Computed values

compound; system; functional; remark; result
non-crystalline SiOCN with 11 atom % H (represented by Si40O40N18C10H14); reaction Si-N + HCl → Si-Cl + H-N of one molecule with one Si-N bond, for a representative 1.74 Å Si–N bond, attacked Si coordinated by 3 O and 1 N, leaving N by 1 H and 2 Si at 107° and 139° to the bond; PBE0-D3(BJ) on r²SCAN+rVV10 geometries; "the same calculation in r2SCAN+rVV10 missed its lab check on reaction energies; the glass is a bond-switching model; the attacked bond doesn't fully break"; reaction energy (from the free gas and the empty glass, negative if favourable) 0.76 eV
reaction Ti(CH3CH(CH3)O)3(NH2)* → Ti(CH3CH(CH3)O)2(NH2)* + CH3CH(CH3)O* on N/Ti-terminated TiN(100); -; harmonic transition-state theory on rev-vdW-DF2; this method missed its lab check on barriers; "log10 of the forward rate constant in s⁻¹ (200 °C) -4.4; log10 of the forward rate constant in s⁻¹ (300 °C) -1.3; log10 of the forward rate constant in s⁻¹ (400 °C) 0.9; log10 of the backward rate constant in s⁻¹ (300 °C, per site at unit coverages) 8.6"